First-principles data

| Crystal | Symmetry | System | Method | Phonon ⟨Γ/ω⟩ at 750 K (HSE06, BTE) [%] | Coherence (tunnelling) conductivity normalised to total κL at 750 K (HSE06 + BTE) [%] |
|---|---|---|---|---|---|
| In1 N1 Sc2 | P63/mmc, hexagonal | temperature: 750 | Boltzmann equation in the hybrid HSE06 | 2.99 | 2.52 |